DFT results

* HF adsorption complex on clean Cu(110), adsorbed as the whole molecule, 0.93 per square nanometre: r2SCAN+rVV10 shortest F-Cu bond length between adsorbate and surface 2.35 Å, maximum adsorption-induced F–H bond length change 0.026 Å